{"formula": "Hf₃S₅Te", "sg": "P31m", "case": "neutral S_Te center, supercell size: 54 atoms, reference: pure elements", "xc": "PET-OMat-S+D3(BJ) (machine-learned potential)", "formation energy [eV]": -1.37}